Calculated properties

gas-phase dissociation MeCHO⁺ → CH2CHO⁺ (rearranged) + H, parent molecule: acetaldehyde | ωB97M-V//ωB97X-D3(BJ) (remark: not checked against measurements) | dissociation energy (T = 0 K) 3.00 eV